formula, symmetry, case, theory, remark, result
CHf2N3Ti2, P4/mmm, "point defect O_{C}, 1 out of 4", r2SCAN, -, density of states within about 0.4 eV of the Fermi energy 0.365 states/eV per atom
CRhTa2, R-3m, "point defect Nb_{Ta}, 1 out of 14", r2SCAN, -, substitution energy E_sub 0.14 eV
AgPd2V, P4/mmm, "(110) surface, slab thickness = 3.9 Å", PBEsol+SOC, doubtful: it includes the strain energy of another functional's geometry, surface energy 1.93 J/m^2
Fe4TiZn, F-43m, "point defect Ga_{Zn}, 1 out of 4", PBEsol, doubtful, substitution energy E_sub -0.52 eV
V4CrTe4, I4/m, -, r2SCAN, -, formation energy from the elements -0.34 eV/atom
CuO4Y2, Cmce, "(110) surface, slab thickness = 7.4 Å", r2SCAN, -, surface energy 1.72 J/m^2
Al4Ga3Sr2Zn, P-4m2, "point defect V_{Sr}^0, relative to the pure elements, supercell of 40 atoms", SevenNet-0 (machine-learned potential), -, ΔEf 2.13 eV
NbV2W3Mo6, Cmmm, -, r2SCAN, -, density of states within about 0.4 eV of the Fermi energy 0.528 states/eV per atom
Ac2S2Te, P-3m1, "(11-20) surface, slab thickness = 4.8 Å", HSE06, -, valence band maximum below the vacuum level 5.17 eV
BaCl6InLi, P312, -, HSE06, -, formation energy from the elements -1.90 eV/atom
N2TaY, Pnma, "point defect Ti_{Y}, 1 out of 8", PBEsol, -, substitution energy E_sub 1.57 eV
In4LaRu, -, "(001)-oriented film, film thickness ~15 Å, plane indexed on the ordered lattice, Sn replacing the outermost In atoms", optB88-vdW, -, work function Φ 3.54 eV